Calculated properties

An In atom (bonded to 5 O; 3.87 Å from the defect) at interstitial H (charge -1; as H on metal; nearest metals Ga at 1.7 Å, Zn at 1.7 Å, Ga at 3.0 Å, In at 3.3 Å and Ga at 3.4 Å) in amorphous InGaZnO4 was studied in r²SCAN (remark: not checked against measurements; a learned potential made the glass; the structure isn't a minimum in HSE06; usually not the lowest form at this charge; without the cell's charged background, about 0.2 eV higher per unit of positive charge; with the core hole its sign may differ), where its initial-state ΔBE(In 1s) vs. the In mean in the defect-free film equals 0.60 eV and its initial-state chemical shift of the In 1s XPS binding energy from the same atom's defect-free value equals 0.13 eV.
ZnO:Li,In (8.33 and 8.33 cat%, respectively), layered hexagonal structure with the layers fixed flat (fully relaxed, single Zn40Li4In4O48 SQS) was studied in r2SCAN+rVV10 (remark: not checked against measurements), where its energy relative to the wurtzite-type (B4) structure equals 62.9 meV per formula unit.